Computed values

[GGA-PBEsol] SiGe11 (space group #156), Si-site Tl, sublattice concentration 1/4 (remark: doubtful): cell spin magnetic moment = 0.000 Bohr magnetons, largest local magnetic moment (spin contribution) = 0.000 Bohr magnetons
[GGA-PBEsol] spinel zinc gallate, neutral Zn vacancy, 28-site supercell: cell spin magnetic moment = 2 Bohr magnetons, largest local magnetic moment (spin contribution) = 0.380 Bohr magnetons
[DFT-LDA] WMoSTe3 (space group #164), neutral W vacancy, 36-site supercell (remark: doubtful): cell spin magnetic moment = 0.001 Bohr magnetons
[PBE+U] HfTi3O8 (space group #10), O-site Cl (site 3 of 4), Cl doping level: 12.5%: cell spin magnetic moment = 1 Bohr magnetons, largest local magnetic moment (spin contribution) = 0.905 Bohr magnetons
[GGA-PBEsol] Ge3Si3N8 (space group #6), Si-site B (site 1 of 3), sublattice concentration 1/6 (remark: doubtful): cell spin magnetic moment = 0.111 Bohr magnetons, largest local magnetic moment (spin contribution) = 0.113 Bohr magnetons
[GGA-PBE] WMo3S8 (space group #25), Mo-site Bi (site 2 of 3), sublattice concentration 1/6 (remark: doubtful): cell spin magnetic moment = 0.099 Bohr magnetons, largest local magnetic moment (spin contribution) = 0.018 Bohr magnetons
[r2SCAN+D3(BJ)] Sn3Si3N8 (space group #6), Si-site Al (site 2 of 3), sublattice concentration 1/6: cell spin magnetic moment = 1 Bohr magnetons, largest local magnetic moment (spin contribution) = 0.136 Bohr magnetons
[r2SCAN meta-GGA] Ag2ZnO4 (space group #141), Zn-site B, sublattice concentration 1/4 (remark: doubtful: the moment doesn't fit the electron count, so bands are partly filled on this k-mesh): cell spin magnetic moment = 0.581 Bohr magnetons, largest local magnetic moment (spin contribution) = 0.037 Bohr magnetons
[GGA-PBE] BaZnSbF (space group P4/nmm), In substituting for Zn, 1 in 8 (remark: doubtful): cell spin magnetic moment = 0.495 Bohr magnetons, largest local magnetic moment (spin contribution) = 0.068 Bohr magnetons
[GGA-PBE] Rb2Sn2O3 (space group #166), neutral Rb vacancy (site 2 of 2), 28-site supercell (remark: doubtful: the moment doesn't fit the electron count, so bands are partly filled on this k-mesh): cell spin magnetic moment = 0.720 Bohr magnetons, largest local magnetic moment (spin contribution) = 0.027 Bohr magnetons
[GGA-PBE] ScIn3O6 (space group #146), neutral In vacancy (site 1 of 3), 30-site supercell: cell spin magnetic moment = 2.999 Bohr magnetons, largest local magnetic moment (spin contribution) = 0.454 Bohr magnetons
[GGA-PBEsol] KNaMg2As2 (space group P4mm), neutral Na-on-Mg antisite, 24-atom cell (remark: doubtful): cell spin magnetic moment = 0.332 Bohr magnetons, largest local magnetic moment (spin contribution) = 0.046 Bohr magnetons
[GGA-PBE] MgZnO2 (space group #31), Zn-site Cu, sublattice concentration 1/8: cell spin magnetic moment = 1 Bohr magnetons, largest local magnetic moment (spin contribution) = 0.595 Bohr magnetons
[revTPSS] Al3As2Sb (space group I-4m2), neutral Al vacancy (next to 4 As), 54-atom cell (remark: doubtful: the moment doesn't fit the electron count, so bands are partly filled on this k-mesh): cell spin magnetic moment = 1.25 Bohr magnetons, largest local magnetic moment (spin contribution) = 0.114 Bohr magnetons
[mBJ] lithium tetrachlorozincate (Li2ZnCl4) (space group #141), Cl-site S, sublattice concentration 1/16 (remark: doubtful): cell spin magnetic moment = 1 Bohr magnetons, largest local magnetic moment (spin contribution) = 0.605 Bohr magnetons
[GGA-PBE] GaAlNP (space group #156), neutral Ga vacancy, 36-site supercell (remark: doubtful: the moment doesn't fit the electron count, so bands are partly filled on this k-mesh): cell spin magnetic moment = 0.771 Bohr magnetons, largest local magnetic moment (spin contribution) = 0.062 Bohr magnetons